Computed values

Task: estimate the hybrid DFT (HSE06) result for a neutral Co-on-Pd antisite defect (next to 4 Fe, 6 Ni and 2 Pd) in monoclinic Fe3CoPd2Ni6 [Pm] (24-atom cell) (remark: doubtful: the cells may be in different spin or electronic states, so their differences needn't come from the stated change).
Answer: density of states N(E) averaged over approximately E_F ± 0.4 eV 0.187 states/eV per atom, spin polarization near E_F 0.46 % and net spin magnetic moment per cell 36.18 μ_B

Task: estimate the hybrid DFT (HSE06) result for hexagonal La3IrIn3Sn2 [P-62m].
Answer: incompressibility 71 GPa